Simulation summary

DFT-HSE06 gives a neutral Te vacancy in a sheet of WSeTe (36-atom supercell) a calculated largest spacing between adjacent energy levels near the Fermi level of 1.595 eV and a calculated energy separation between the highest filled and lowest empty states of 1.595 eV.
DFT (LDA) predicts that MoWS4 (space group Cm) has a hole eff. mass (directional harmonic avg.) of 0.668 m_0.